Calculated properties

## clean InP(110), N atom (in C6H18N3Sn; bonded to 2 C and Sn, and to In of the surface; one of 2 alike) of reacted Sn(NMe2)4 (split into C6H18N3Sn (on In) and C2H6N (on P)), coverage 0.68 × 10¹⁴ cm⁻²
r2SCAN on r2SCAN+rVV10 geometries results
remark: other products may be lower
Bader charge of N (ground state): -1.22 e
Bader charge of N (with the core hole, counting its charge): -1.19 e
adsorbate's gain of Bader electrons with the core hole (which overstates the charge transfer): 0.28

## Al3Sc in Pm-3m, free-standing 1.3 nm thick (110) film, 9 atomic layers, both faces Al-terminated, with 4.2 H atoms/nm² adsorbed in an ordered layer on the top face
r2SCAN results
density of states at the Fermi level (per atom of the conductor): 0.386 states/(eV atom)